rev-vdW-DF2//r²SCAN+rVV10 predicts that the etch reaction ZrF4(s) + 2 Hacac(g) → ZrF2(acac)2(g) + 2 HF(g) of crystalline ZrF4 (C2/c) (remark: only r2SCAN+rVV10 has a lab check's verdict) has an overall reaction energy per atom removed of 1.65 eV. RPBE//r²SCAN+rVV10 predicts that the reaction Al* + 3 F* + Hacnac(g) → Al vacancy + AlF2(acnac)(g) + HF(g) (acnac = 4-iminopent-2-en-2-olate) at a top Al atom (originally bonded to 5 F) on five-coordinate site of α-AlF3(01-12) (lateral cell area of 1.92 nm²) (remark: r2SCAN+rVV10 missed its lab check on which materials etch) has an overall reaction energy per atom removed of 2.45 eV. HSE06-D3(BJ)//r²SCAN+rVV10 gives the reaction Al* + 3 F* + 3 H2O(g) → Al vacancy + Al(OH)3(g) + 3 HF(g) at a top Al atom (originally bonded to 3 O and 3 F) on fluorinated α-Al2O3(0001), θ(F) = 15.3 nm⁻² (lateral cell area of 1.37 nm²) (remark: r2SCAN+rVV10 missed its lab check on which materials etch) an overall reaction energy per atom removed of 5.98 eV.